Calculated properties

1. orthorhombic BeSiN2 (space group Pna21), Mg interstitial: r²SCAN M_tot(host cell + one Mg atom) − M_tot(host cell) 0.00 Bohr magnetons
2. Al4In2O9 (space group P-3c1), Mg interstitial: r²SCAN M_tot(host cell + one Mg atom) − M_tot(host cell) 0.00 Bohr magnetons
3. Sr4Bi6O19 (space group I23), interstitial Mg: r²SCAN M_tot(host cell + one Mg atom) − M_tot(host cell) 0.00 Bohr magnetons
4. ZnY4Si3 (space group Pmm2), Mg interstitial: r²SCAN M_tot(host cell + one Mg atom) − M_tot(host cell) -0.19 Bohr magnetons